Simulation summary

GaAl2As3 in P3m1 was studied in DFT (PBEsol), where its volume equals 23 Å³ per atom.